According to r2SCAN+rVV10, the etch step (*O)3Si(CH3) + HF(g) + HF(g) → (*O)3SiF + CH4(g) + HF(g) (HF replacing CH3, with a second HF as the proton's relay) on a-SiO$_{2}$ with 4.1 Si-CH$_{3}$ groups/nm² (reacting Si initially has nearest neighbors O at 1.62, 1.64 and 1.67 Å and C at 1.85 Å and loses its bond to the one at 1.85 Å, 1.45 nm² cell) (remark: one patch of a glass that a learned potential made; one site of one small amorphous model) has a lower bound on the imaginary frequency of the transition state of 1168 cm^-1.
According to r2SCAN+rVV10, the reaction O-H* + AlCl3 → O-AlCl2* + HCl (first ligand exchange) on Si(100)-2×1 saturated with coadsorbed OH and H (one pair per dimer, all OH on one side of the row) (periodic cell with a 1.18 nm² cross section) (remark: so low a frequency is only rough) has a lower bound on the imaginary frequency of the transition state of 156 cm^-1.